Simulation summary

We ran collision-limit rate theory on r²SCAN-D4//ωB97X-D3(BJ) on the ligand redistribution CuI(g) + BH₃(g) → CuH(g) + BH₂I(g) (remark: not checked against measurements; no saddle was found, and the real rate may be far lower; one step's saddle wasn't found in DFT) and found that its log10 of an upper bound on the high-pressure-limit rate coefficient in cm³ molecule⁻¹ s⁻¹ at 100 °C is -19.7, its log10 of an upper bound on the high-pressure-limit rate coefficient in cm³ molecule⁻¹ s⁻¹ at 200 °C is -17.4, its log10 of an upper bound on the high-pressure-limit rate coefficient in cm³ molecule⁻¹ s⁻¹ at 300 °C is -15.9 and its log10 of an upper bound on the high-pressure-limit rate coefficient in cm³ molecule⁻¹ s⁻¹ at 400 °C is -14.8.